DFT results

r²SCAN-L predicts that Ti substituting for Sn in CuSbSnS4 (space group Imma) (1 in 4) has a DOS near EF (about ±0.4 eV) of 0.250 states/eV per atom.